r²SCAN+D3(BJ) gives a sheet of SrHI (P4/nmm) (number of layers: 2) an electron affinity of 2.40 eV. rev-vdW-DF2 gives a sheet of MnAlTe4 (P2/m) (number of layers: 2) (remark: doubtful) a density of states within about 0.2 eV of the Fermi level of 0.450 states/eV per atom.